Simulation summary

At the DFT-r2SCAN level, LuOF in F-43m shows a Debye mean of the sound speeds of 3.17 km/s, a highest sound speed in any direction of 5.96 km/s, a lowest sound speed in any direction of 2.46 km/s, an acoustic impedance of a polycrystal of 50.9 MRayl and a least lattice thermal conductivity at 300 K by Cahill's model of 1.02 W/(m K).

According to DFT-r2SCAN, Ti2Mg3O5 in R-3m has a Debye mean of the sound speeds of 6.68 km/s, a highest sound speed in any direction of 9.89 km/s, a lowest sound speed in any direction of 5.93 km/s, an acoustic impedance of a polycrystal of 43.0 MRayl and a least lattice thermal conductivity at 300 K by Cahill's model of 1.73 W/(m K).

According to DFT-r2SCAN, NaF in P63/mmc has a Debye mean of the sound speeds of 3.74 km/s, a highest sound speed in any direction of 6.64 km/s, a lowest sound speed in any direction of 3.20 km/s, an acoustic impedance of a polycrystal of 16.7 MRayl and a least lattice thermal conductivity at 300 K by Cahill's model of 1.13 W/(m K).